DFT results

| compound | space group | system | method | remark | result |
|---|---|---|---|---|---|
| ZrO2 | #29 | substitutional beryllium impurity at the zirconium site | DFT-HSE06 | the host's gap may be too narrow | transition level above valence band (0/-2) 1.60 eV; transition level below conduction band (0/-2) 3.92 eV |
| amorphous 1:1:2 indium-gallium-zinc oxide | - | In atom (neighbours O at 2.13, 2.14, 2.16, 2.19, 2.25 and 2.39 Å; nearest metal In at 2.98 Å; 5.56 Å from the defect) at an O vacancy holding one H (charge 0; as H on metal; the missing O was bonded to 1 In and 2 Zn; nearest metals Zn at 1.8 Å, Zn at 2.2 Å, Zn at 2.8 Å, In at 3.0 Å and Zn at 3.3 Å) | LAK on r²SCAN geometries | a learned potential made the glass; it may ionize in a larger cell; this form is never the stable one in HSE06 | net s spin on the atom (in its PAW sphere) 0.006 electrons; net p spin on the atom (in its PAW sphere) 0.002 electrons; net d spin on the atom (in its PAW sphere) 0.001 electrons |
| the gas-phase dissociative electron attachment e⁻ + Y(NH2)3 → Y(NH2)2⁻ + NH2 | - | - | B2GP-PLYP-D3(BJ)//ωB97X-D3(BJ) | not checked against measurements | thermochemical threshold energy at 0 K 3.38 eV |
| MoN/o-ZrO2/MoN stack in short circuit ((111)-oriented Pca2_1 film, N-terminated (0001) electrodes) | - | single-domain slab with 6 cation planes, MoN in the NiAs structure strained to fit it, atomically abrupt interfaces, polarization measured from the cubic fluorite structure | r²SCAN+rVV10 | not checked against measurements; an electrode reconstructed; the film became distorted at an interface | out-of-plane zero-field polarization of the structure in the film's middle (counted from cubic fluorite) 25.8 μC/cm²; electric displacement field in the film's middle 24.8 μC/cm²; out-of-plane strain in the film's middle (relative to the bulk at the same in-plane lattice) 0.1 % |
| non-crystalline SiO2 on top of a single MoS2 monolayer | - | O atom (bonded to 1 H at 0.96 Å and 1 Si at 1.61 Å with an angle of 120°; 3.3 Å into the amorphous SiO2 from the interface) in a stack | HSE06 on HSE06+D3(BJ) geometries | one small model of the interface | intrinsic-atomic-orbital (IAO) charge of O (ground state) -0.86 e |
| 4H-SiC(0001), with one OH on each top Si atom | - | etch step (*C)3Si(OH) + HF(g) + H2O(g) → (*C)2SiF(OH) + *CH + H2O(g) (HF breaking the Si-C back bond, with H2O as the proton's relay), 0.98 nm² cell | r²SCAN+rVV10 | this method missed its lab check on barriers; on the hexagonally stacked one of this polytype's two terraces | activation barrier (from the adsorbed state) 3.75 eV; transition-state energy (relative to the separated reactants) 2.64 eV; reverse barrier (from the adsorbed products) 1.57 eV |
| Cu/Ir(111) (single adatom, 1.5% biaxial tensile strain) | - | - | r²SCAN+rVV10 | this method missed its lab check on metal adatoms; the program warned about an electronic state | adsorption energy from the free atom (negative if bound) -3.701 eV |
| the reaction MoCp(CO)2(NO)* → MoCp(CO)2* + NO* on Mo(111) | - | - | rev-vdW-DF2 | it probably has a faster way to split | Mo-N distance in the transition state (breaking bond) 2.66 Å; magnitude of the transition state's imaginary frequency (rigid slab) 18 cm-1; net Bader charge on the adsorbate in the transition state -2.85 e; zero-point correction to the forward barrier -0.01 eV |
| beta-Si3N4 | #176 | silicon self-interstitial, charge -1, spin 1/2, about Cs symmetry, nucleus: N with 4 Si at 1.80 to 2.08 Å, 2.08 Å from the atom with the most spin | DFT-HSE06 | - | principal ¹⁴N hyperfine value (smallest in size) 0.51 MHz; principal ¹⁴N hyperfine value (middle in size) -1.78 MHz; principal ¹⁴N hyperfine value (largest in size) -1.93 MHz; core-polarization part of the isotropic ¹⁴N hyperfine coupling -0.22 MHz |
| conversion of H2O2 and SiH(GeH3)(SiH3)2 to H2O and SiH(GeH3)(SiH3)(OSiH3) in an aqueous medium | - | undissociated species, c = 1 mol/L, pure H2O as implicit solvent only | LC-ωPBE-D3(BJ)/SMD//B3LYP-D4 | checked against only a few measurements | Gibbs energy of reaction at 25 °C -468.8 kJ/mol |
| reaction Rh(C2H4)2(Cp)* + H* → Rh(C2H4)2* + CpH* on Rh(211) | - | - | optB88-vdW//rev-vdW-DF2 | this method puts whole depositions too far uphill; a pose with a barely broken bond is lower | reaction energy (each species adsorbed separately) -1.39 eV |
| gaseous Mo(O2CH)2 | - | name: bis(formato)molybdenum | ωB97M-V without VV10//ωB97X-D3(BJ) | not checked against measurements | mean static electronic polarizability 10.3 Å³ |